Simulation summary

LAK with a full core hole on r²SCAN geometries gives an O atom (of a hydroxyl; neighbours In at 2.09 Å (which has 6 O), In at 2.19 Å (5 O); H at 0.976 Å; 0.98 Å from the defect) at interstitial H (charge +1; as a hydroxyl; nearest metals Zn at 2.5 Å, In at 2.6 Å, In at 2.6 Å, In at 3.3 Å and Zn at 3.4 Å) in amorphous In-Ga-Zn oxide (In:Ga:Zn = 4:1:1) (remark: such values missed their lab check; a learned potential made the glass) an oxygen K-edge absorption threshold shift ΔE relative to the same atom in the absence of the defect of 1.97 eV and an O K-edge NEXAFS centroid shift referenced to the same atom without the defect of 0.86 eV. r²SCAN+rVV10 on rescaled r²SCAN geometries predicts that the C interstitial in orthorhombic RhSi (Pnma) (other low-energy C site, coordination shell 3 Si + 2 Rh, distance to nearest ideal Rh position 1.43 Å) (remark: not checked against measurements) has an energy relative to r2SCAN's most stable site (C next to 3 Si and 2 Rh, host Si displaced off the lattice sites), without zero-point energy of 0.05 eV. binary-encounter-Bethe (BEB) theory on G0W0 levels//ωB97X-D3(BJ) predicts that gaseous In(dmae) (name: (2-dimethylaminoethoxo)indium) (remark: this method missed its lab check) has a maximum total ionisation cross section by electron impact of 20.5 Å². r²SCAN+rVV10 predicts that one H atom on suspended monolayer hexagonal BN with a 21.8° tilt boundary composed of pentagon and heptagon rings that has B–B bonds (the relaxed defect's faces differ, one named the top side) (remark: the atom probably desorbs more easily than it passes) has a zero-point correction to the barrier to pass through the sheet from where it lands (from above) of 0.06 eV. harmonic transition-state theory on rev-vdW-DF2 predicts that the reaction (CH3)3CNH2* → CH3C(CH2)(CH3)NH2* + H* on Ir(111) precovered with 1.9 hfac per nm² (1.61 nm² cell, hfac: hexafluoroacetylacetonate) (remark: this method missed its lab check on clean surfaces' barriers; may be too fast, as any rise to the separated fragments isn't counted) has a log10 of the forward rate coefficient in s⁻¹ at 200 °C of 7.3, a log10 of the forward rate coefficient in s⁻¹ at 300 °C of 8.2 and a log10 of the forward rate coefficient in s⁻¹ at 400 °C of 8.8. harmonic transition-state theory on RPBE//rev-vdW-DF2 predicts that the reaction Cu(hfac)(vtms)* + O* → Cu(vtms)* + CF3C(O)2CHC(CF3)O* on Cu(111) (hfac: hexafluoroacetylacetonate, vtms: vinyltrimethylsilane, SiC5H12) (remark: only an estimate, as no saddle converged) has a log₁₀(k_1/s⁻¹), forward step, per site with θ = 1 for each adsorbed reactant, T = 200 °C of -0.8, a log₁₀(k_1/s⁻¹), forward step, per site with θ = 1 for each adsorbed reactant, T = 300 °C of 1.4, a log₁₀(k_1/s⁻¹), forward step, per site with θ = 1 for each adsorbed reactant, T = 400 °C of 3.0 and a log10 of the reverse rate coefficient in s⁻¹ per surface site at 300 °C, for unit coverages of the reacting species of 5.6. HSE06 hybrid DFT predicts that a defect pair of a substitutional Al impurity at the Si site and a substitutional B impurity at the Si site in beta-Si3N4 (ground-state configuration in each charge state) (remark: the pair may not be bound; not checked against measurements) has a change in defect formation energy at -1.5% volumetric strain under hydrostatic deformation, charge state -2, Fermi level at the VBM of -51 meV, a change in defect formation energy at +1.5% volumetric strain under hydrostatic deformation, charge state -2, Fermi level at the VBM of 43 meV, an E_form(ε_biax = -2%) − E_form(ε_biax = 0), (001) plane, q = -2, E_F = E_V of -190 meV, an E_form(ε_biax = +2%) − E_form(ε_biax = 0), (001) plane, q = -2, E_F = E_V of 104 meV, a formation energy at -1% strain under [100] uniaxial stress relative to the unstrained crystal, charge state -2, energetically most favourable orientation, Fermi level at the valence band maximum of -45 meV and a formation energy at +1% strain under [100] uniaxial stress relative to the unstrained crystal, charge state -2, energetically most favourable orientation, Fermi level at the valence band maximum of -4 meV. HSE06 hybrid DFT gives a substitutional Sb impurity at the Al site in rhombohedral LaAlO3 (R-3c) (spin-polarized, total moment 0 μB at charge state +2 and 1 μB at charge state +1) (remark: one charge is never the lowest (negative U)) an E(+/2+) - E_VBM of 4.91 eV and an E_CBM - E(+/2+) of 0.56 eV. r²SCAN on HSE06 geometries gives a substitutional Ta impurity at the Hf site in orthorhombic HfO2 (Pca21) (charge 0, spin 1/2, about C1 symmetry, nucleus: Ta with 7 O at 2.02 to 2.25 Å, part of the defect and with the most spin) (remark: transition-metal guests' couplings missed their lab check; the electron may be partly the host's own; the orbital term is left out, and may be large; the isotropic part lacks core polarization; in a test radical the isotropic part was over 25% off the all-electron value) a ¹⁸¹Ta anisotropic hyperfine parameter b (A∥ = a + 2b) of -65.9 MHz. ωB97M-V/SMD//B3LYP-D4 predicts that the fourth transition state (TS4) of H3PO4 attack on the Si-N bond of the silicon nitride model cluster SiF3-NHSiH3 in water (6 further explicit waters, etchant at 1 mol/L, associative path; at this point: H transfer) has a Wiberg bond order (WBO) of the silicon–nitrogen bond to the leaving group of 0.43, an IAO-derived charge of the silicon center of 1.93 e and a leaving-nitrogen IAO charge of -0.93 e. harmonic transition-state theory on optB88-vdW//rev-vdW-DF2 predicts that the dissociation of adsorbed Si2Cl6 into adsorbed SiCl2SiCl3 and adsorbed Cl on the Si-terminated (111) surface of CoSi2 precovered with 8.1 Cl per nm² (slab cell with a surface area of 1.12 nm²) (remark: the same calculation in rev-vdW-DF2 missed its lab check on clean surfaces' barriers; the saddle has no imaginary mode on a rigid slab; the surface itself rearranges; the layer rearranges into a higher form than its reference, and a lower one may exist; the saddle is mainly another motion than the bond's breaking; may be too fast, as any rise to the separated fragments isn't counted) has a log10 γ (reaction probability per gas-phase collision with the surface, no blocking by the layer, 300 °C) of -33.6. HSE06 hybrid DFT predicts that a defect pair of a substitutional Ti impurity at the Hf site and a substitutional Y impurity at the Hf site in zircon-type HfSiO4 (charge 0, spin 1/2, about C1 symmetry, nucleus: Ti with 8 O at 1.96 to 2.57 Å, part of the defect, 2.18 Å from the atom with the most spin) (remark: transition-metal guests' couplings missed their lab check) has a ⁴⁷Ti isotropic hyperfine coupling constant of 4.08 MHz and an axial component of the ⁴⁷Ti hyperfine tensor, (A∥ − a_iso)/2 of 0.17 MHz.